baddeleyite-type HfO$_{2}$, H–Ba complex (H$_{\mathrm{i}}$–Ba$_{\mathrm{Hf}}$), in its lowest form at each charge by hybrid DFT (HSE06) (remark: not checked against measurements) → formation energy relative to the unstrained crystal at -1.5% hydrostatic volume strain, charge -3, Fermi energy at the valence band edge 450 meV, formation energy relative to the unstrained crystal at +1.5% hydrostatic volume strain, charge -3, Fermi energy at the valence band edge -415 meV, strain-induced shift in formation energy under +2% in-plane biaxial strain on (001), q = -3, E$_{F}$ = E$_{VBM}$ -768 meV, formation energy change ΔE$_{form}$ at the VBM for defect charge -3 (uniaxial stress ∥ [100], +1% strain) -198 meV
ordered Hf$_{0.5}$Zr$_{0.5}$O$_{2}$ (space group Cmmm, No. 65), Cu atom occupying a Zr lattice site (Cu$_{\mathrm{Zr}}$) by DFT (r2SCAN) → net atomic charge of Cu from Bader analysis, defect charge state +3 1.52 e, net atomic charge of Cu from Bader analysis, defect charge state +2 1.49 e, net atomic charge of Cu from Bader analysis, defect charge state -1 1.50 e, net atomic charge of Cu from Bader analysis, defect charge state -2 1.29 e, net atomic charge of Cu from Bader analysis, defect charge state -3 0.85 e
shorted FeCAP made of (001)-oriented Pca21 Hf$_{0.5}$Zr$_{0.5}$O$_{2}$ and (111)-oriented, titanium-terminated TiC electrodes, 8 cation planes thick, ordered alloy, rock-salt TiC strained to fit the film, abrupt single-domain model, polarization counted from cubic fluorite by RPBE on r2SCAN+rVV10 geometries (remark: not checked against measurements; the film became distorted at an interface) → out-of-plane internal field E$_{int}$ in the film (positive if parallel to the polarization) -2.5 MV/cm
reaction Ti(N(CH3)2)2Cl2* → Ti(N(CH3)2)Cl2* + N(CH3)2* on Si-terminated C54-TiSi2(111) precovered with 7.3 CH3 per nm², 1.36 nm² cell by harmonic transition-state theory on optB88-vdW//rev-vdW-DF2 (remark: the same calculation in rev-vdW-DF2 missed its lab check on clean surfaces' barriers; the layer has a lower arrangement that the search missed; the surface itself rearranges; counts from the reactant's rearranged layer; the top may be too high, as its layer is in a higher form than the reactant's; may include a further rebuilding of the surface; a lower path, on which other bonds change too, may exist; may be too fast, as any rise to the separated fragments isn't counted) → decadic logarithm of the reactive sticking coefficient at 300 °C in the absence of blocking by the layer -32.6
Si$_{0.5}$Ge$_{0.5}$(100)-(2×1):H (one H bonded to each dimer atom), band of the antisymmetric deformation of CH3 bonded to N (the lower in wavenumber of 2 such; 2 modes per cell) at the reacting site after the step Si-H* + Hf(NEtMe)4 → Si-Hf(NEtMe)3* + HNEtMe, 1.2 nm² cell by DFT (PBEsol) (remark: not checked against measurements; one random arrangement of the alloy; the product may have lower forms; rough, from few k-points) → IR band intensity per simulation cell (sum over both field directions parallel to the surface) 28 km/mol
wurtzite AlN with Zn on 8.33% of the cation sites and Ti on 8.33% of the cation sites, (0001) film at -2% biaxial strain, one quasi-random Al40Zn4Ti4N48 cell, uniform polarization reversal through the layered hexagonal structure by r2SCAN+rVV10 → volume per cation at the transition state 18.76 Å³, transition-state c/a ratio 1.491, calculated band gap (at the transition state) 1.5 eV
shorted FeCAP made of (001)-oriented Pca21 ZrO$_{2}$ and (0001)-oriented, boron-terminated ZrB$_{2}$ electrodes, 8 cation planes thick, AlB2-type ZrB2 strained to fit the film, abrupt single-domain model, polarization counted from cubic fluorite by HSE06 band edges on the r2SCAN+rVV10 line-up (remark: this method missed its lab check) → φ$_{Bn}$ at the interface where P points from the film into the electrode 2.49 eV
zinc-blende GaAs (space group F-43m), Cu on Ga's site next to Si on Ga's site, charge -1, atom: Cu with 4 As at 2.35 to 2.37 Å, part of the defect by PBEsol ΔSCF on r2SCAN geometries (remark: such values missed their lab check, which had only other elements; one k-point can split like atoms by about 0.3 eV) → Cu 2p binding energy minus that of copper substituting for gallium in charge state -2 0.27 eV
Ge(110):H (1 H per top Ge), etch step (*Ge)(*GeH)2GeF + H2O(g) → (*GeH)2GeF(OH) + *GeH (H2O breaking the Ge-Ge back bond), 1.36 nm² cell by RPBE//r2SCAN+rVV10 (remark: r2SCAN+rVV10 missed its lab check on barriers) → activation energy from the adsorbed state 1.47 eV, energy of the transition state with respect to the infinitely separated reactants 1.43 eV, E$_{a}$,rev 0.86 eV
fcc Cu Σ5(310)[001] symmetric tilt grain boundary with substitutional W, one W atom per 0.20 nm² of boundary, pulled along its normal at 0 K with the lateral lattice held, 40-site bicrystal 3.6 Å across at its narrowest with boundaries 12 Å apart by DFT (PBEsol) (remark: not checked against measurements) → relative change in ideal tensile strength σ$_{max}$ from the clean-boundary value 26.5 %
α-Ga$_{2}$O$_{3}$:Ge (R-3c) with Ge_Ga on 3.12% of Ga sites, 1.3×10²¹ cm⁻³, periodic array of neutral dopants, at the undoped r2SCAN lattice, no spin-orbit coupling by HSE06 on r2SCAN geometries (remark: this method missed its lab check) → optical effective mass m*$_{opt}$ from rigidly filling the undoped host's conduction band with as many electrons 0.422 m_e, unscreened plasma energy of the undoped host in the rigid-band approximation at the same electron concentration 2.06 eV
amorphous SiO$_{2}$ with 4.1 OH/nm², band of the symmetric C-H stretch of CH2 bonded to C and O (mixed with the symmetric C-H stretch of CH3 bonded to C; one mode per cell) at the reacting site after the step O-H* + SiMe3(OEt) → O-SiMe2(OEt)* + CH4, 1.5 nm² cell by rev-vdW-DF2 (remark: not checked against measurements; one small patch, and a learned potential made the glass; the product may have lower forms) → per-cell infrared absorption intensity for light polarized normal to the surface 0.0 km/mol
amorphous multicomponent oxide with In, Ga and Zn cations in a mole ratio of 2:1:2, O atom (bonded to 3 In; 1.49 Å from the defect) at interstitial H (charge -1; as a hydroxyl; nearest metals In at 2.6 Å, In at 2.7 Å, Ga at 2.7 Å, In at 2.8 Å and In at 3.0 Å) by HSE06 on r2SCAN geometries (remark: such values missed their lab check; a learned potential made the glass; it may ionize in a larger cell; metals trap two of the electrons, and in HSE06 such forms are almost never as stable as charge +1; includes a lasting rearrangement of the glass; the sign means little, as η is near 1) → nuclear quadrupole coupling constant C_Q of ¹⁷O -3.15 MHz
HfO$_{2}$/Si(001) interface, O atom (bonded to 1 B at 1.33 Å and 1 Si at 1.66 Å with an angle of 145°; bonded to the added B; 0.3 Å into the Si from the interface) at a Si dangling bond (backed by two Si and one O) with B in place of the Si (charge 0; 1.1 Å into the Si from the interface) in a stack by r2SCAN ΔSCF on HSE06 geometries (remark: atoms' shifts narrowly missed their lab check; one small model of the interface; includes this model's interface dipole) → oxygen 1s binding energy minus its average over the interior of the amorphous HfO$_{2}$ lacking the defect 1.18 eV
Mn5 cluster on Ag(111), lowest heaped or upright form by r2SCAN+rVV10 → shortest Mn-Mn internuclear distance in the cluster 2.55 Å, nearest-neighbor distance to a surface Ag atom 2.67 Å, Q$_{Bader}$ of the cluster 1.47 e, net spin magnetisation of the cluster by Hirshfeld partitioning 4.8 Bohr magnetons, adhesion energy relative to the free cluster frozen in its supported geometry (positive = bound) 6.49 eV
wurtzite GaN (space group P6$_{3}$mc, No. 186), N–B complex (N$_{\mathrm{i}}$–B$_{\mathrm{Ga}}$), charge +1, Cs symmetry, local vibrational mode: the highest of 8, mainly a stretch of N-N by HSE06 at r2SCAN's lattice → ν$_{harm}$ 1541 1/cm
bixbyite In$_{2}$O$_{3}$, Tc atom occupying an In lattice site (Tc$_{\mathrm{In}}$), charge +1, spin 3/2, on the In site with 6 O at a mean 2.18 Å, about S6 symmetry, nucleus: O with 4 In at 2.12 to 2.24 Å, 4.01 Å from the atom with the most spin, mean of 6 alike by hybrid DFT (HSE06) → smallest-magnitude principal value of the ¹⁷O hyperfine tensor -0.20 MHz, oxygen-17 hyperfine interaction tensor eigenvalue with the middle absolute value -0.25 MHz, ¹⁷O principal hyperfine coupling constant (largest in magnitude) -0.74 MHz, core spin-polarisation contribution to A$_{iso}$(¹⁷O) 0.01 MHz
V_O + 2H defect close to the Al$_{2}$O$_{3}$/In$_{0.5}$Ga$_{0.5}$As(110) interface, 0.3 Å into the amorphous Al2O3 from interface 1, the upper (110) face of In0.5Ga0.5As against Al2O3 by hybrid DFT (HSE06) (remark: one site in one model; one charge is only metastable; this method missed its lab check) → E(+1/0) − E$_{V}$, with E$_{V}$ of In$_{0.5}$Ga$_{0.5}$As -0.08 eV
Ruddlesden-Popper Sr4Zr3O10, (001) film at -2% biaxial strain, space group P21/c by DFT (PBEsol) (remark: not checked against measurements; the Ruddlesden-Popper cell can't hold tilts that may lower it) → deformation energy vs. the unstressed lattice 140.3 meV per formula unit, in-plane stress (σ$_{xx}$ + σ$_{yy}$)/2 (tensile positive) -4.5 GPa
interstitial carbon near the 4H-SiC(0001)/Al$_{2}$O$_{3}$ interface, 0.5 Å into the amorphous Al2O3 from interface 2, the C face, (000-1), of 4H-SiC against Al2O3, bonded to 1 C + 3 Si at charge +2, bonded to 2 Al + 1 C + 1 Si at charge -4 by hybrid DFT (HSE06) (remark: one site in one model; involves a charge that breaks a bond of the interface's own) → net magnetic moment (spin only) in charge state -2 0.00 Bohr magnetons, distance from the C atom to its nearest bonded neighbor, O, in the -2 charge state 1.325 Å, IAO partial charge on C (charge state -2) 0.13 e
amorphous multicomponent oxide with In, Ga and Zn cations in a mole ratio of 1:3:6, interstitial H (charge 0; as H on metal; nearest metals Zn at 1.8 Å, Zn at 1.8 Å, Ga at 2.9 Å, Ga at 2.9 Å and Zn at 3.2 Å) by hybrid DFT (HSE06) (remark: not checked against measurements; a learned potential made the glass; the structure isn't a minimum in HSE06) → formation energy of this charge state above the mean of its two neighbours, positive if never stable, hydride only at -1 1.97 eV
zincite (ZnO), Mn atom occupying a Zn lattice site (Mn$_{\mathrm{Zn}}$), charge +1, 4 unpaired electrons, no free-carrier scattering, 1e20 defects/cm³ by PBEsol (partly with r2SCAN force constants) + T-matrix and Boltzmann transport (remark: the same calculation in r2SCAN missed its lab check on dopants that give free carriers; the defect's scattering is probably a little low; leaves out scattering by the defect's spin or reorientation; from a small supercell, whose images affect the defect strongly; the longest shear waves are probably too slow; sensitive to a small gap between the defect's levels) → defect contribution to the mean phonon scattering rate at 0.5 THz 0.059 ns⁻¹, defect contribution to the mean phonon scattering rate at 1 THz 0.71 ns⁻¹
cubic FeAl (space group Pm$\bar{3}$m, No. 221), in tension along [111], other stresses relaxed by DFT (PBEsol) (remark: past the first instability in r2SCAN) → true tensile stress at 17.5% strain 29.4 GPa, true tensile stress at 20% strain 29.8 GPa, true tensile stress at 22.5% strain 30.0 GPa, true tensile stress at 25% strain 30.0 GPa, true tensile stress at 27.5% strain 29.8 GPa, true tensile stress at 30% strain 29.4 GPa
Si$_{3}$Ge (P-4m2) with a substitutional Te concentration of 1.9×10²⁰/cm³ (0.521% of Si lattice sites), ordered alloy, periodic array of neutral dopants, site beside 2 Si and 2 Ge, at the undoped r2SCAN lattice, site symmetry mm2, no spin-orbit coupling by LAK on r2SCAN geometries (remark: the same calculation in HSE06 missed its lab check; another form is close in energy, and other methods may prefer it; the sampled k-points may miss some valleys) → E$_{F}$ − E$_{V}$ 1.100 eV, electron optical effective mass 0.498 m_e, unscreened plasma energy ħω_p 0.723 eV